First-principles data

Calculations on Ta2CrFe [P4_2/mmc] with DFT (r2SCAN) yield a near-Fermi-level density of states (DOS, window half-width ≈ 0.4 eV) of 0.689 states/eV per atom, a spin polarisation of the electronic states near the Fermi level of 6.36 %, a largest atomic spin magnetic moment of 1.429 Bohr magnetons and an E − E(Fm-3m ordering) of -2.460 meV atom⁻¹.
Calculations on ordered Ta0.5Nb0.5N [P-3m1] with DFT (PBEsol) yield a near-Fermi-level density of states (DOS, window half-width ≈ 0.4 eV) of 0.278 states/eV per atom.
With DFT (r2SCAN), we obtain for CoIn2 [Fddd] (at 10 GPa) a near-Fermi-level density of states (DOS, window half-width ≈ 0.4 eV) of 0.804 states/eV per atom.
With DFT (PBEsol), we obtain for Tl2BiO5 [C2/c] (under uniaxial strain of -1.5% in the [100] direction) a near-Fermi-level density of states (DOS, window half-width ≈ 0.4 eV) of 0.209 states/eV per atom, an energy difference ΔE with respect to the unstrained lattice of 0.561 meV atom⁻¹ and a uniaxial tensile stress (negative in compression) of -0.649 GPa.
Calculations on La3Cu2O7 [I4/mmm] (lattice fixed to that of La3Pd2O7) with DFT (PBEsol) yield a near-Fermi-level density of states (DOS, window half-width ≈ 0.4 eV) of 0.214 states/eV per atom.
With r2SCAN+D3(BJ), we obtain for AsO2 [Pmna] (at 3 GPa) a near-Fermi-level density of states (DOS, window half-width ≈ 0.4 eV) of 0.019 states/eV per atom.
With DFT (r2SCAN), we obtain for PdSn3P4 [Fmm2] a near-Fermi-level density of states (DOS, window half-width ≈ 0.4 eV) of 0.110 states/eV per atom.
With hybrid DFT (HSE06), we obtain for La [I4/mmm] a near-Fermi-level density of states (DOS, window half-width ≈ 0.4 eV) of 1.413 states/eV per atom.
Calculations on Ba4Cu2Au [P1] (ordered P1 structure) with r2SCAN+D4 yield a near-Fermi-level density of states (DOS, window half-width ≈ 0.4 eV) of 0.779 states/eV per atom.
With optPBE-vdW, we obtain for Ru2Ir9Co [P4/mmm] ((100) plane strained biaxially by +1%, remaining dimensions unchanged) a near-Fermi-level density of states (DOS, window half-width ≈ 0.4 eV) of 1.039 states/eV per atom and a spin polarisation of the electronic states near the Fermi level of -1.01 %.
With DFT-LDA, we obtain for V3NiO8 [Cm] a near-Fermi-level density of states (DOS, window half-width ≈ 0.4 eV) of 0.456 states/eV per atom, a spin polarisation of the electronic states near the Fermi level of 5.56 % and a largest atomic spin magnetic moment of 1.060 Bohr magnetons.
Calculations on Fe6CoPd2Ni3 [P4mm] with DFT (PBEsol) yield a near-Fermi-level density of states (DOS, window half-width ≈ 0.4 eV) of 0.894 states/eV per atom, a spin polarisation of the electronic states near the Fermi level of -49.51 % and a largest atomic spin magnetic moment of 2.789 Bohr magnetons.